Computed values

Calculations on AgSrP (P63/mmc, no. 194) with r2SCAN with spin–orbit coupling (remark: The undoped crystal's own electrons and holes change the coefficient by 10 μV/K or more up to 10¹⁸ per cm³ at 600 K and up to 10¹⁹ at 900 K, and the second set's often at heavier doping and lower temperature too. Those values hang on the gap, and on giving electrons and holes the same relaxation time. r2SCAN usually makes a gap too narrow. HSE06 gives these bands a gap of 0.89 eV) yield an intrinsic σ/τ at 300 K of 2.5e-05 ×10¹⁸ per Ω m s, an intrinsic σ/τ at 600 K of 0.032 ×10¹⁸ per Ω m s and an intrinsic σ/τ at 900 K of 0.45 ×10¹⁸ per Ω m s. Calculations on AlBa3Sb3 (Cmce, no. 64) with HSE06 with spin–orbit coupling yield an intrinsic σ/τ at 600 K of 0.0016 ×10¹⁸ per Ω m s and an intrinsic σ/τ at 900 K of 0.040 ×10¹⁸ per Ω m s.